Calculated properties

We ran PBEsol on Al4PAs3 (space group Amm2) (+0.75% biaxial strain in the (001) plane) and found that its volume is 22 Å³/atom.
We ran HSE06 on RuSeTe (space group No. 31) and found that its calculated smallest direct gap is 1.840 eV.